Computed values

HSE gives Al4SiO4 (space group Cmc21) an atomic volume of 16 A^3/atom.
PET-OMAD-S (machine-learned potential) predicts that Ga3Al3As2Sb4 (space group P3m1) has a Hill shear modulus of 28.94 GPa, a polycrystalline Young's modulus (Hill) of 73.54 GPa, an elastic constant C11 of 92.64 GPa, an elastic constant C12 of 37.17 GPa, an elastic constant C13 of 26.89 GPa and an elastic constant C33 of 114.7 GPa.
MACE-MPA-0 (machine-learned potential) gives Sc3As2Se (space group C2/m) (C2/m order) an atomic volume of 21 A^3/atom.
GGA-PBEsol predicts that samarium oxyfluoride (space group R-3m) has a D(E) averaged from about 0.2 eV below to about 0.2 eV above E_F of 2.122 states/eV per atom, a degree of spin polarisation around E_F of 100 % and a maximum local spin moment of 4.996 μ_B.
evGW0@r2SCAN gives C7H4BrNS (space group P21) (at 1.5 GPa) a calculated min. direct gap of 4.525 eV.
PBEsol+DMFT gives MnPd5 (space group Amm2) (+1.5% uniaxial strain along [100], other dimensions held) a maximum long-time d-shell magnetic moment in the paramagnetic phase of 4.157 μ_B and a largest instantaneous d-electron local moment of 4.229 μ_B.
EAM (force field) gives TaTiW4 (space group C2/m) (-0.8% uniaxial strain along [010]) a strain energy of 0.905 meV/atom and a uniaxial tensile stress (negative in compression) of -2.213 GPa.
BEEF-vdW predicts that Ba2CoLiN (space group P4/mmm) (on the lattice of Ba2CoAgN) has a D(E) averaged from about 0.2 eV below to about 0.2 eV above E_F of 0.600 states/eV per atom, a Hill shear modulus of 24.34 GPa, a polycrystalline Young's modulus (Hill) of 61.86 GPa, an elastic constant C11 of 81.86 GPa, an elastic constant C12 of 12.44 GPa and an elastic constant C13 of 14.60 GPa.
MEAM (force field) gives D022-TiNi3 a Θ_D (elastic) of 467.6 K.
r²SCAN predicts that FePdNi (space group Imm2) has a D(E) averaged from about 0.2 eV below to about 0.2 eV above E_F of 0.579 states/eV per atom, an average band velocity magnitude at E_F of 4.468 10⁵ m/s, a degree of spin polarisation around E_F of -56.12 % and a maximum local spin moment of 3.165 μ_B.
GGA-PBEsol predicts that Pb7S3Se3Te (space group R3m) (remark: doubtful: the gap is so narrow that the bands may be inverted) has a m_h* (harmonic average over directions) of 0.104 m_0.
HSE gives NaScAg2Cl6 (space group R3) (at 3 GPa) (remark: doubtful: two programs disagree under PBEsol) a m_h* (harmonic average over directions) of 3.752 m_0.
GGA-PBEsol gives PtSc2SnO6 (space group R3) a lowest q = 0 optical phonon frequency ν_opt (minus sign if imaginary) of -187.7 1/cm.
HSE predicts that NaAgO2 (space group Pmmm) has a calculated min. direct gap of 2.435 eV and a m_h* (harmonic average over directions) of 1.798 m_0.
SCAN+rVV10 gives Ti3Pt2NiSi3 (space group Cm) (remark: doubtful) a m_h* (harmonic average over directions) of 0.940 m_0.
PBEsol+DMFT predicts that TiRhCoTl (space group F-43m) has a calculated energy band gap of 0.0 eV.